HSE06-D3(BJ)//r2SCAN+rVV10 with a ωB97M-V cluster correction predicts that the reaction O-SiH2(NHtBu)* + HCOOH → O-SiH2(O2CH)* + tBuNH2 (co-reactant's ligand exchange; following O-H* + SiH2(NHtBu)2 → O-SiH2(NHtBu)* + tBuNH2; the grafted Si is bonded to one O of the surface) on α-cristobalite SiO₂(101) at a hydroxyl coverage of 4.9 nm⁻² (one OH per silanol Si) (1.63 nm² surface cell) (remark: r2SCAN+rVV10 missed its lab check on barriers; a barrierless path may exist; a higher saddle may lie on the way; a lower path may exist; the saddle covers only a later part of the step) has an energy barrier relative to the adsorbed reactants of 0.38 eV, a transition state energy ETS referenced to the non-interacting reactants of -0.35 eV and a maximum rise in energy from any state to a later one on the full reaction and desorption profile of 0.73 eV.
RPBE//r2SCAN+rVV10 gives the reaction Ga(CH3)2* + H* → GaCH3* + CH4(g) (elimination from an adsorbed fragment; the group's CH3 leaves with the other site's H) at the two atoms of one dimer (Ge-Ga(CH3)2 and Ge-H) on otherwise H-saturated Ge(001)(2×1) (surface cell area 2.56 nm²) (remark: not checked against measurements) an activation energy Ea of 1.77 eV and a barrier for the back reaction of the adsorbed products of 1.45 eV.
HSE06-D3(BJ)//r2SCAN+rVV10 with a CCSD(T) cluster correction gives the reaction N-H* + AlMeCl2 → N-AlCl2* + CH4 (first ligand exchange) on β-Si₃N₄(0001) terminated with 6.0 NH₂ and 6.0 NH groups per nm² (1.50 nm² surface cell) (remark: r2SCAN+rVV10 missed its lab check on barriers) an energy barrier relative to the adsorbed reactants of 1.82 eV, a transition state energy ETS referenced to the non-interacting reactants of -0.38 eV and a transition-state energy relative to the adsorbed products of 1.25 eV.
rev-vdW-DF2//r2SCAN+rVV10 gives the reaction Si-H* + Zr(NEtMe)4 → Si-NEtMe* + ZrH(NEtMe)3 (ligand's swap with surface hydrogen) on Si(100)-(2×1), with one H on each dimer atom (1.18 nm² cell) (remark: not checked against measurements; crowded by its periodic images; the saddle covers only part of the step) an energy barrier relative to the adsorbed reactants of 0.86 eV, a transition state energy ETS referenced to the non-interacting reactants of -0.02 eV and a transition-state energy relative to the adsorbed products of 0.51 eV.
RPBE//r2SCAN+rVV10 gives the etch step (*Cl)2(*O)2AlCl → the surface without it + AlCl3(g) (AlCl3 leaving; once the site has reacted with 3 HCl) on bare α-Al₂O₃(11̄02) slab (1.22 nm² supercell) (remark: not checked against measurements; a lower path may exist; the products lie above the transition state; the saddle covers only part of the step) a reaction barrier of 0.03 eV.